First-principles data

monoclinic WMnYKO6 (space group #4) by r²SCAN => lead of the best altermagnetic order over the best other -3.9 meV per magnetic atom
Mn2O(BO3) (space group P21/c) by r²SCAN+U => lead of the best altermagnetic order over the best other -11.8 meV per magnetic atom